DFT results

La3ScGe2 in Immm | r²SCAN | electrons per atom (filled shells, La 5d) 2.2 | band centre from the Fermi level (filled shells, La 5d) -1.56 eV | electrons per atom (filled shells, La 4f) 0.1 | band centre from the Fermi level (filled shells, La 4f) -1.10 eV | electrons per atom (filled shells, Sc 3d) 1.7 | band centre from the Fermi level (filled shells, Sc 3d) -1.22 eV
CoAl3 in Pnma | r²SCAN | electrons per atom (filled shells, Co 3d) 8.1 | band centre from the Fermi level (filled shells, Co 3d) -2.06 eV | electrons per atom (filled shells, Al 3p) 2.2 | band centre from the Fermi level (filled shells, Al 3p) -4.25 eV
C32H28Cl2CuN4O2 in P-1, no. 2 | r2SCAN+rVV10 | electrons per atom (filled shells, N 2p) 3.2 | band centre from the valence band top (filled shells, N 2p) -5.72 eV | electrons per atom (filled shells, H 1s) 0.7 | band centre from the valence band top (filled shells, H 1s) -5.75 eV | electrons per atom (filled shells, Cu 3d) 9.3 | band centre from the valence band top (filled shells, Cu 3d) -2.15 eV
Ba2F5 in Ibam, no. 72 | r²SCAN | electrons per atom (filled shells, Ba 5p) 5.9 | band centre from the Fermi level (filled shells, Ba 5p) -8.43 eV | electrons per atom (filled shells, F 2p) 5.7 | band centre from the Fermi level (filled shells, F 2p) -1.36 eV
Na3Li3Mn2(CO3)2(PO4)2 in P1, no. 1 | r2SCAN+U | electrons per atom (filled shells, O 2p) 5.0 | band centre from the valence band top (filled shells, O 2p) -4.09 eV
HfRhIn5 in P4/mmm, no. 123 | r²SCAN | electrons per atom (filled shells, Hf 5d) 3.2 | band centre from the Fermi level (filled shells, Hf 5d) -2.47 eV | electrons per atom (filled shells, Rh 4d) 8.5 | band centre from the Fermi level (filled shells, Rh 4d) -2.72 eV | electrons per atom (filled shells, In 5s) 1.0 | band centre from the Fermi level (filled shells, In 5s) -6.33 eV
HfTiZn2 in P4/mmm, no. 123 | r²SCAN | electrons per atom (filled shells, Hf 5d) 3.6 | band centre from the Fermi level (filled shells, Hf 5d) -1.92 eV | electrons per atom (filled shells, Ti 3d) 3.2 | band centre from the Fermi level (filled shells, Ti 3d) -1.42 eV | electrons per atom (filled shells, Zn 3d) 9.9 | band centre from the Fermi level (filled shells, Zn 3d) -7.37 eV
Ni6InSi in P4/mmm, no. 123 | r²SCAN | electrons per atom (filled shells, Si 3p) 3.0 | band centre from the Fermi level (filled shells, Si 3p) -5.07 eV
VSb2F8 in C2/c, no. 15 | r2SCAN+U | electrons per atom (filled shells, F 2p) 5.6 | band centre from the valence band top (filled shells, F 2p) -6.25 eV
hexagonal FeInO3 in P63/mmc | r2SCAN+U | electrons per atom (filled shells, O 2p) 5.0 | band centre from the valence band top (filled shells, O 2p) -2.81 eV
Zr2Co12B7 in P-6, no. 174 | r²SCAN | electrons per atom (filled shells, Zr 4d) 3.0 | band centre from the Fermi level (filled shells, Zr 4d) -3.15 eV | electrons per atom (filled shells, Co 3d) 7.8 | band centre from the Fermi level (filled shells, Co 3d) -2.14 eV | electrons per atom (filled shells, B 2p) 2.7 | band centre from the Fermi level (filled shells, B 2p) -4.13 eV
LiAlO2 (lithium aluminum oxide) in I4_1/amd, no. 141 | r²SCAN | electrons per atom (filled shells, Al 3p) 0.7 | band centre from the valence band top (filled shells, Al 3p) -3.86 eV | electrons per atom (filled shells, O 2p) 5.3 | band centre from the valence band top (filled shells, O 2p) -2.37 eV
ScVGe in I4/mmm, no. 139 | r²SCAN | electrons per atom (filled shells, Ge 4p) 3.4 | band centre from the Fermi level (filled shells, Ge 4p) -2.54 eV
Sc2Nb4Al3C3 in C2/c, no. 15 | r²SCAN | electrons per atom (filled shells, Sc 3d) 1.7 | band centre from the Fermi level (filled shells, Sc 3d) -2.35 eV | electrons per atom (filled shells, Nb 4d) 4.1 | band centre from the Fermi level (filled shells, Nb 4d) -3.06 eV | electrons per atom (filled shells, Al 3p) 2.4 | band centre from the Fermi level (filled shells, Al 3p) -3.00 eV
LaRh5SbP2 in P4/mmm, no. 123 | r²SCAN | electrons per atom (filled shells, Sb 5s) 1.5 | band centre from the Fermi level (filled shells, Sb 5s) -10.76 eV | electrons per atom (filled shells, Sb 5p) 3.2 | band centre from the Fermi level (filled shells, Sb 5p) -4.64 eV | electrons per atom (filled shells, P 3p) 3.4 | band centre from the Fermi level (filled shells, P 3p) -4.97 eV
CuAu3Ge in P2_1/m, no. 11 | r²SCAN | electrons per atom (filled shells, Ge 4p) 2.9 | band centre from the Fermi level (filled shells, Ge 4p) -4.19 eV
Sr6BiAs2I3 in C2/m, no. 12 | r2SCAN+rVV10 | electrons per atom (filled shells, Bi 6s) 1.8 | band centre from the valence band top (filled shells, Bi 6s) -9.14 eV | electrons per atom (filled shells, Bi 6p) 5.0 | band centre from the valence band top (filled shells, Bi 6p) -0.43 eV | electrons per atom (filled shells, As 4s) 1.8 | band centre from the valence band top (filled shells, As 4s) -8.89 eV
Mo13Cr3 in Amm2, no. 38 | r²SCAN | electrons per atom (filled shells, Mo 4d) 5.2 | band centre from the Fermi level (filled shells, Mo 4d) -2.91 eV | electrons per atom (filled shells, Cr 3d) 5.0 | band centre from the Fermi level (filled shells, Cr 3d) -2.32 eV
C18H15IO2S in P21 | r2SCAN+rVV10 | electrons per atom (filled shells, S 3p) 3.8 | band centre from the valence band top (filled shells, S 3p) -3.39 eV | electrons per atom (filled shells, I 5p) 4.9 | band centre from the valence band top (filled shells, I 5p) -2.03 eV
WMo2Te6 in P3m1 | r2SCAN+rVV10 | electrons per atom (filled shells, W 5d) 5.2 | band centre from the valence band top (filled shells, W 5d) -2.40 eV | electrons per atom (filled shells, Mo 4d) 5.4 | band centre from the valence band top (filled shells, Mo 4d) -2.32 eV | electrons per atom (filled shells, Te 5s) 1.8 | band centre from the valence band top (filled shells, Te 5s) -11.36 eV
Ba2InTaS6 in P2_1/c, no. 14 | r2SCAN+rVV10 | electrons per atom (filled shells, Ba 5p) 6.0 | band centre from the valence band top (filled shells, Ba 5p) -11.65 eV | electrons per atom (filled shells, In 5s) 0.9 | band centre from the valence band top (filled shells, In 5s) -6.78 eV | electrons per atom (filled shells, In 5p) 1.6 | electrons per atom (filled shells, Ta 5d) 3.5
RePO3Cl6 in P2_1/c, no. 14 | r2SCAN+rVV10 | electrons per atom (filled shells, Cl 3p) 5.2 | band centre from the valence band top (filled shells, Cl 3p) -2.13 eV
C5H7ClNO4PZn in P2_1/c, no. 14 | r2SCAN+rVV10 | electrons per atom (filled shells, N 2p) 3.5 | band centre from the valence band top (filled shells, N 2p) -6.39 eV | electrons per atom (filled shells, H 1s) 0.6 | band centre from the valence band top (filled shells, H 1s) -5.94 eV | electrons per atom (filled shells, Zn 3d) 10 | band centre from the valence band top (filled shells, Zn 3d) -3.83 eV
C10H10AuCl5N2 in Ibam, no. 72 | r2SCAN+rVV10 | electrons per atom (filled shells, C 2p) 2.7 | band centre from the valence band top (filled shells, C 2p) -4.92 eV | electrons per atom (filled shells, Cl 3p) 5.5 | band centre from the valence band top (filled shells, Cl 3p) -1.34 eV